Q: What does PBEsol give for BaPdO3 (P63mc)?
A: The volume is 14.8 Å³ per atom.

Task: estimate the AM05 result for NiZnAl (#131).
Answer: volume 14.6 Å³ per atom

Task: estimate the SevenNet-0 (machine-learned potential) result for La6N2O2SeS3 (#8).
Answer: volume 23.4 Å³ per atom

Task: estimate the r²SCAN result for SbRh3 (#221) (-1.2% biaxial strain in the (001) plane).
Answer: volume 14.9 Å³ per atom

Task: estimate the PBEsol result for Zr4N (#65).
Answer: volume 18.9 Å³ per atom

Q: What does r2SCAN+SOC give for W7Ru (#12)?
A: The volume is 15.7 Å³ per atom.

Q: What does HSE06 give for InGaNSb (Pmn21)?
A: The volume is 21.1 Å³ per atom.

Q: What does HSE06 give for Ta3Nb3As3Sb2P (#5) (at 2 GPa)?
A: The volume is 18.0 Å³ per atom.